a-GaZnO (Ga:Zn = 2:1), Ga atom (bonded to 5 O; 3.97 Å from the defect) at an O vacancy (charge +2; the missing O was bonded to 2 Ga and 1 Zn; nearest metals Zn at 2.2 Å, Ga at 2.9 Å, Ga at 3.4 Å, Ga at 3.4 Å and Zn at 3.4 Å) | DFT-r2SCAN (remark: not checked against measurements; a learned potential made the glass; includes a lasting rearrangement of the glass; without the cell's charged background, about 0.2 eV higher per unit of positive charge; with the core hole its sign may differ) | Ga 1s BE shift (initial state only) vs. mean Ga BE of the defect-free film 0.03 eV | change in the atom's initial-state Ga 1s binding energy on introducing the defect -0.43 eV
a-InGaO (In:Ga = 1:2), Ga atom (bonded to 4 O; 3.84 Å from the defect) at interstitial H (charge +1; as a hydroxyl; nearest metals Ga at 2.3 Å, Ga at 2.4 Å, In at 2.5 Å, Ga at 3.0 Å and In at 3.0 Å) | DFT-r2SCAN (remark: not checked against measurements; a learned potential made the glass; without the cell's charged background, about 0.2 eV higher per unit of positive charge; with the core hole its sign may differ) | Ga 1s BE shift (initial state only) vs. mean Ga BE of the defect-free film 0.19 eV | change in the atom's initial-state Ga 1s binding energy on introducing the defect 0.02 eV
amorphous oxide with a metal composition of In:Ga:Zn = 1:1:4, Ga atom (bonded to 4 O; 3.17 Å from the defect) at an O vacancy (charge +2; the missing O was bonded to 1 In, 1 Ga and 2 Zn; nearest metals Zn at 2.6 Å, In at 2.6 Å, Ga at 2.7 Å, Zn at 2.8 Å and Ga at 3.2 Å) | DFT-r2SCAN (remark: not checked against measurements; a learned potential made the glass; without the cell's charged background, about 0.2 eV higher per unit of positive charge; with the core hole its sign may differ) | Ga 1s BE shift (initial state only) vs. mean Ga BE of the defect-free film -0.18 eV | change in the atom's initial-state Ga 1s binding energy on introducing the defect 0.14 eV
amorphous form of Ga2O3, Ga atom (bonded to 4 O; to 5 O without the defect; 2.30 Å from the defect) at an O vacancy with one H 3.0 Å away (charge -1; as H on metal; the missing O was bonded to 3 Ga; the metals nearest to the vacant site are Ga at 1.5 Å, Ga at 1.8 Å, Ga at 2.3 Å, Ga at 3.2 Å and Ga at 3.5 Å) | DFT-r2SCAN (remark: not checked against measurements; a learned potential made the glass; metals trap two of the electrons; without the cell's charged background, about 0.2 eV higher per unit of positive charge; with the core hole its sign may differ) | Ga 1s BE shift (initial state only) vs. mean Ga BE of the defect-free film 0.71 eV | change in the atom's initial-state Ga 1s binding energy on introducing the defect 0.68 eV
a-GaZnO (Ga:Zn = 1:2), Ga atom (bonded to 4 O; 3.66 Å from the defect) (the lower in shift of 2 such) at interstitial H (charge -1; as H on metal; nearest metals Ga at 1.6 Å, Ga at 2.4 Å, Zn at 3.0 Å, Zn at 3.2 Å and Zn at 3.3 Å) | DFT-r2SCAN (remark: not checked against measurements; a learned potential made the glass; usually not the lowest form at this charge; includes a lasting rearrangement of the glass; without the cell's charged background, about 0.2 eV higher per unit of positive charge; with the core hole its sign may differ) | Ga 1s BE shift (initial state only) vs. mean Ga BE of the defect-free film 0.22 eV | change in the atom's initial-state Ga 1s binding energy on introducing the defect 0.05 eV
amorphous oxide with a metal composition of In:Ga:Zn = 1:3:2, Ga atom (bonded to 5 O; 2.30 Å from the defect) at interstitial H (charge +1; as a hydroxyl; nearest metals Zn at 2.3 Å, Ga at 2.3 Å, Zn at 2.8 Å, Ga at 2.9 Å and Ga at 3.0 Å) | DFT-r2SCAN (remark: not checked against measurements; a learned potential made the glass; includes a lasting rearrangement of the glass; without the cell's charged background, about 0.2 eV higher per unit of positive charge; with the core hole its sign may differ) | Ga 1s BE shift (initial state only) vs. mean Ga BE of the defect-free film 0.06 eV | change in the atom's initial-state Ga 1s binding energy on introducing the defect -0.01 eV
a-InGaZnO4 obtained at a quenching rate of 3 K ps⁻¹, Ga atom (bonded to 4 O; 3.61 Å from the defect) at interstitial H (charge -1; as H on metal; nearest metals Ga at 1.8 Å, In at 1.9 Å, Ga at 2.6 Å, In at 2.8 Å and Zn at 3.5 Å) | DFT-r2SCAN (remark: not checked against measurements; a learned potential made the glass; usually not the lowest form at this charge; includes a lasting rearrangement of the glass; without the cell's charged background, about 0.2 eV higher per unit of positive charge; with the core hole its sign may differ) | Ga 1s BE shift (initial state only) vs. mean Ga BE of the defect-free film 0.15 eV | change in the atom's initial-state Ga 1s binding energy on introducing the defect -0.10 eV
a-InGaO (In:Ga = 1:5), Ga atom (bonded to 4 O; to 5 O without the defect; 2.44 Å from the defect) at an O vacancy (charge +2; the missing O was bonded to 1 In and 2 Ga; nearest metals Ga at 2.2 Å, Ga at 2.4 Å, Ga at 2.8 Å, Ga at 2.8 Å and In at 2.9 Å) | DFT-r2SCAN (remark: not checked against measurements; a learned potential made the glass; without the cell's charged background, about 0.2 eV higher per unit of positive charge; with the core hole its sign may differ) | Ga 1s BE shift (initial state only) vs. mean Ga BE of the defect-free film 0.02 eV | change in the atom's initial-state Ga 1s binding energy on introducing the defect 0.40 eV
a-InGaO (In:Ga = 2:1), Ga atom (bonded to 4 O; 3.36 Å from the defect) at an O vacancy with one H 4.4 Å away (charge +1; as H on metal; the missing O was bonded to 1 In and 2 Ga; the metals nearest to the vacant site are Ga at 2.1 Å, Ga at 2.5 Å, In at 2.7 Å, In at 3.1 Å and Ga at 3.2 Å) | DFT-r2SCAN (remark: not checked against measurements; a learned potential made the glass; without the cell's charged background, about 0.2 eV higher per unit of positive charge; with the core hole its sign may differ) | Ga 1s BE shift (initial state only) vs. mean Ga BE of the defect-free film 0.04 eV | change in the atom's initial-state Ga 1s binding energy on introducing the defect 0.14 eV
amorphous In-Ga-Zn oxide (In:Ga:Zn = 2:1:2), Ga atom (bonded to 5 O; 2.54 Å from the defect) at interstitial H (charge +1; as a hydroxyl; nearest metals Zn at 2.5 Å, Ga at 2.5 Å, Zn at 2.5 Å, In at 2.7 Å and In at 2.7 Å) | DFT-r2SCAN (remark: not checked against measurements; a learned potential made the glass; includes a lasting rearrangement of the glass; without the cell's charged background, about 0.2 eV higher per unit of positive charge; with the core hole its sign may differ) | Ga 1s BE shift (initial state only) vs. mean Ga BE of the defect-free film -0.19 eV | change in the atom's initial-state Ga 1s binding energy on introducing the defect 0.16 eV
amorphous In-Ga-Zn oxide (In:Ga:Zn = 1:4:1), Ga atom (bonded to 4 O; to 5 O without the defect; 2.41 Å from the defect) at an O vacancy (charge 0; the missing O was bonded to 1 In and 3 Ga; nearest metals Ga at 1.5 Å, Ga at 2.0 Å, Ga at 2.4 Å, In at 2.5 Å and Ga at 3.2 Å) | DFT-r2SCAN (remark: not checked against measurements; a learned potential made the glass; with the core hole its sign may differ) | Ga 1s BE shift (initial state only) vs. mean Ga BE of the defect-free film 0.10 eV | change in the atom's initial-state Ga 1s binding energy on introducing the defect 0.22 eV
amorphous Ga-Zn oxide (Ga:Zn = 5:1), Ga atom (with a share of the trapped electrons; neighbours O at 1.87, 1.88 and 1.90 Å; nearest metal Ga at 2.46 Å; 1.63 Å from the defect) at an O vacancy (charge 0; the missing O was bonded to 3 Ga; nearest metals Ga at 1.5 Å, Ga at 1.6 Å, Ga at 2.1 Å, Ga at 3.6 Å and Ga at 3.7 Å) | DFT-r2SCAN (remark: not checked against measurements; a learned potential made the glass; with the core hole its sign may differ) | Ga 1s BE shift (initial state only) vs. mean Ga BE of the defect-free film 0.09 eV | change in the atom's initial-state Ga 1s binding energy on introducing the defect 0.07 eV
amorphous oxide with a metal composition of In:Ga:Zn = 3:1:2, Ga atom (bonded to 4 O; to 5 O without the defect; 2.00 Å from the defect) at an O vacancy (charge +2; the missing O was bonded to 1 In, 1 Ga and 1 Zn; nearest metals Zn at 1.8 Å, Ga at 2.0 Å, In at 2.6 Å, In at 3.3 Å and In at 3.4 Å) | DFT-r2SCAN (remark: not checked against measurements; a learned potential made the glass; the structure isn't a minimum in HSE06; without the cell's charged background, about 0.2 eV higher per unit of positive charge; with the core hole its sign may differ) | Ga 1s BE shift (initial state only) vs. mean Ga BE of the defect-free film 0.32 eV | change in the atom's initial-state Ga 1s binding energy on introducing the defect 0.24 eV
amorphous oxide with a metal composition of In:Ga:Zn = 1:2:1, Ga atom (bonded to 4 O; to 5 O without the defect; 2.49 Å from the defect) at an O vacancy (charge 0; the missing O was bonded to 2 In, 1 Ga and 1 Zn; nearest metals Zn at 1.7 Å, In at 2.1 Å, In at 2.1 Å, Ga at 2.5 Å and In at 3.3 Å) | DFT-r2SCAN (remark: not checked against measurements; a learned potential made the glass; with the core hole its sign may differ) | Ga 1s BE shift (initial state only) vs. mean Ga BE of the defect-free film -0.12 eV | change in the atom's initial-state Ga 1s binding energy on introducing the defect 0.06 eV
amorphous oxide with a metal composition of In:Ga:Zn = 2:3:1, Ga atom (bonded to 5 O; 3.60 Å from the defect) at an O vacancy (charge +2; the missing O was bonded to 2 In and 2 Ga; nearest metals Ga at 2.2 Å, In at 2.4 Å, In at 2.5 Å, Ga at 3.0 Å and Ga at 3.3 Å) | DFT-r2SCAN (remark: not checked against measurements; a learned potential made the glass; without the cell's charged background, about 0.2 eV higher per unit of positive charge; with the core hole its sign may differ) | Ga 1s BE shift (initial state only) vs. mean Ga BE of the defect-free film 0.05 eV | change in the atom's initial-state Ga 1s binding energy on introducing the defect 0.25 eV
a-GaZnO (Ga:Zn = 1:1), Ga atom (bonded to 4 O; 3.91 Å from the defect) at interstitial H (charge -1; as H on metal; nearest metals Zn at 1.6 Å, Ga at 2.1 Å, Ga at 2.4 Å, Zn at 3.0 Å and Zn at 3.1 Å) | DFT-r2SCAN (remark: not checked against measurements; a learned potential made the glass; usually not the lowest form at this charge; without the cell's charged background, about 0.2 eV higher per unit of positive charge; with the core hole its sign may differ) | Ga 1s BE shift (initial state only) vs. mean Ga BE of the defect-free film -0.16 eV | change in the atom's initial-state Ga 1s binding energy on introducing the defect -0.01 eV
amorphous oxide with a metal composition of In:Ga:Zn = 3:1:1, Ga atom (with a share of the trapped electrons; neighbours O at 1.89, 1.91 and 1.95 Å; nearest metal In at 2.66 Å; 1.62 Å from the defect) at an O vacancy holding one H (charge -1; as H on metal; the missing O was bonded to 3 In and 1 Ga; nearest metals Ga at 1.6 Å, In at 1.8 Å, In at 2.3 Å, In at 2.7 Å and In at 3.4 Å) | DFT-r2SCAN (remark: not checked against measurements; a learned potential made the glass; metals trap two of the electrons, and in HSE06 such forms are almost never as stable as charge +1; without the cell's charged background, about 0.2 eV higher per unit of positive charge; with the core hole its sign may differ) | Ga 1s BE shift (initial state only) vs. mean Ga BE of the defect-free film 0.29 eV | change in the atom's initial-state Ga 1s binding energy on introducing the defect 0.23 eV
amorphous oxide with a metal composition of In:Ga:Zn = 1:3:6, Ga atom (bonded to 4 O; 3.41 Å from the defect) at an O vacancy holding one H (charge -1; as H on metal; the missing O was bonded to 2 Ga and 1 Zn; nearest metals Ga at 1.7 Å, Zn at 1.9 Å, Ga at 2.5 Å, Zn at 3.2 Å and Ga at 3.3 Å) | DFT-r2SCAN (remark: not checked against measurements; a learned potential made the glass; it may ionize in a larger cell; metals trap two of the electrons, and in HSE06 such forms are almost never as stable as charge +1; without the cell's charged background, about 0.2 eV higher per unit of positive charge; with the core hole its sign may differ) | Ga 1s BE shift (initial state only) vs. mean Ga BE of the defect-free film -0.70 eV | change in the atom's initial-state Ga 1s binding energy on introducing the defect -0.17 eV